Simulation summary

When an unsupported (001) nanosheet comprising 6 cationic layers of orthorhombic Pca21-Hf0.5Zr0.5O2 (polar axis c, Hf and Zr in alternate planes, 1×2 cell, with 2 × (OH⁻ added on the positive face and H⁺ added on the negative face), doped with 2 Gd for Hf and 1 O vacancy per 53 Å² cell, dopants in the outermost cation layer at the polarization's positive face) is calculated with one-shot HSE06 on r²SCAN+rVV10 orbitals and geometries (remark: the same calculation in r2SCAN+rVV10 missed its lab check; includes a lasting rearrangement of the host; the doped film is only metastable with the dopants in the middle), the seg. energy w.r.t. mid-slab (favorable if negative) is -0.380 eV per Gd.
When a slab model of the tetragonal HfO2 (101) surface (P42/nmc, free-standing, 6 cation layers) (indexed to lattice parameters 3.6, 3.6 and 5.2 Å, clean slab, each 45 Å² surface cell containing 1 O vacancy and 2 Gd on second-cation-layer Hf sites) is calculated with r²SCAN on r²SCAN+rVV10 geometries (remark: the same calculation in r2SCAN+rVV10 missed its lab check; the doped film is only metastable; the doped film is only metastable with the dopants in the middle), the seg. energy w.r.t. mid-slab (favorable if negative) is -0.498 eV per Gd.
When an unsupported (100) nanosheet comprising 6 cationic layers of orthorhombic Pca21-ZrO2 (polar axis [001], bare (1×2) slab, 2 Gd on Zr sites and 1 oxygen vacancy per 51 Å², dopants in the topmost cation layer) is calculated with r²SCAN on r²SCAN+rVV10 geometries (remark: the same calculation in r2SCAN+rVV10 missed its lab check; the doped film is only metastable; the doped film is only metastable with the dopants in the middle), the seg. energy w.r.t. mid-slab (favorable if negative) is -0.474 eV per Gd.